Simulation summary

Within DFT (PBEsol), UGeO4 (I41/amd) is found to have an energy of formation of -2.40 eV per atom.
Al2In2ScSb5 (R3m) was studied in DFT (r2SCAN), where its energy of formation equals -0.30 eV per atom.
Within MACE-MPA-0 (machine-learned potential), Bi2Se3O10 (C2/c) is found to have an energy of formation of -1.13 eV per atom.
Within DFT (PBEsol), TaGeW2Si2 (Amm2) is found to have an energy of formation of 0.06 eV per atom.
Within DFT (PBEsol), PtTbP (F-43m) is found to have an energy of formation of -1.03 eV per atom.
Within AM05, ZnCd2Se2Te (I-4m2) is found to have an energy of formation of -0.44 eV per atom.
Within DFT (LDA), PtCoTi2Si2 (R3m) (remark: doubtful: it includes the strain energy of another functional's geometry) is found to have an energy of formation of -0.54 eV per atom.
Within BEEF-vdW, TiCs2Br4I2 (Immm) is found to have an energy of formation of -1.62 eV per atom.
Within DFT (r2SCAN), Sc6CSb (R-3) is found to have an energy of formation of -0.50 eV per atom.
Within DFT (r2SCAN), Bi2RuZr3Hf3 (P-62m) is found to have an energy of formation of -0.43 eV per atom.
Within DFT (PBEsol), AlAg2Cu5 (C2/m) is found to have an energy of formation of -0.01 eV per atom.
Within PET-OMat-S (machine-learned potential), ordered Sr0.5Ca0.5AuIn4 (Pmm2) is found to have an energy of formation of -0.33 eV per atom.
Within hybrid DFT (HSE06), SnNi14Mn (P4/mmm) (remark: doubtful: it includes the strain energy of another functional's geometry) is found to have an energy of formation of -0.11 eV per atom.
Ge2RhSe2Te2 (C2/m) was studied in r2SCAN+rVV10 (remark: doubtful: it includes the strain energy of another functional's geometry), where its energy of formation equals -0.27 eV per atom.
Within MACE-MPA-0 (machine-learned potential), Sn2AgSb3 (Cm) is found to have an energy of formation of 0.07 eV per atom.
Within DFT (r2SCAN), PtFeP2 (P21/m) (remark: doubtful: it includes the strain energy of another functional's geometry) is found to have an energy of formation of -0.33 eV per atom.